Formula; Case; Functional; Remark; log10 of the reactive sticking probability at 300 °C, assuming no blocking by the layer
NH3(ad) → NH2(ad) + H(ad) on Cp/Mo(321) (Cp precoverage 2.4 × 10¹⁴ cm⁻²); 1.67 nm² cell; harmonic transition-state theory on r²SCAN+rVV10//rev-vdW-DF2; "the same calculation in rev-vdW-DF2 missed its lab check on clean surfaces' barriers; the layer has a lower arrangement that the search missed; any barrier to entering the layer is left out"; -1.7
the reaction Ru(cymene)(tmm)* → Ru(tmm)* + cymene* on Ru(0001) precovered with 7.5 O per nm²; 1.59 nm² cell, cymene: p-cymene, tmm: trimethylenemethane; harmonic transition-state theory on RPBE//rev-vdW-DF2; "the path may rise further; any barrier to entering the layer is left out; only an estimate, as no saddle converged; may be too fast, as any rise to the separated fragments isn't counted"; -27.0